First-principles data

- AlSc [#221], freestanding nanowire (growth direction [111], diameter 0.58 nm), 8 atoms per unit cell, composition Al4Sc4: r2SCAN (remark: partly reconstructed from the ideal cut; magnetic here, unlike the bulk, perhaps spuriously) density of states at the Fermi level 0.417 states/(eV atom)
- Al3Ru2 [#139], freestanding nanowire (growth direction [100], diameter 0.63 nm), 7 atoms per unit cell, composition Al4Ru3: PBEsol + non-self-consistent spin-orbit coupling on rescaled r2SCAN geometries (remark: its moments gain little, and may vanish with more k-points; run without spin, though it may be magnetic) density of states at the Fermi level 1.15 states/(eV atom)